Simulation summary

When Ga substituting for Nb in LiNbO2 (P63/mmc) (1 in 8) is calculated with r²SCAN, the calculated largest eigenvalue gap in the neighborhood of the Fermi level is 0.362 eV and the calculated E_LUMO − E_HOMO is 0.072 eV. When Pb at the Ge position in epsilon-Fe3Ge (16.7% Pb-doped) is calculated with HSE (remark: doubtful: the cells may be in different spin or electronic states, so their differences needn't come from the stated change), the mean density of states in a window of roughly ±0.4 eV centred on EF is 0.342 states/eV per atom, the spin polarisation near the Fermi level is -31.08 %, the total spin magnetic moment of the cell is 52.6 μB and the largest local magnetic moment (spin contribution) is 3.108 μB. When MgRuIrGe (F-43m) is calculated with r²SCAN, the unit-cell edge length a is 6.056 Å, the ρ_calc is 11.67 g/cm³, the mean NN distance is 2.622 Å and the min. internuclear distance is 2.622 Å. When a neutral Ir vacancy in Ru6IrAg (P4/mmm) (32-atom cell, from the pure elements) is calculated with BLYP (remark: doubtful: it includes the strain energy of another functional's geometry), the defect formation enthalpy ΔHf is 2.02 eV. When Co2N(100) (Pnnm, No. 58) (10.6 Å thin film) is calculated with TASK, the WF is 4.06 eV. We ran GGA-PBEsol on Hg substituting for In (site 1 of 2) in In2PbBr6 (R3) (1 in 8) and found that its substitution energy is 2.06 eV. When Sc2Pd4ZnIn(10-10) (R-3m, No. 166) (3.9 Å thin film) is calculated with HSE (remark: doubtful: it includes the strain energy of another functional's geometry), the surface formation energy is 1.40 J/m². We ran r²SCAN on CsRbSe6 (P1, No. 1) and found that its ΔEf is -0.63 eV/atom.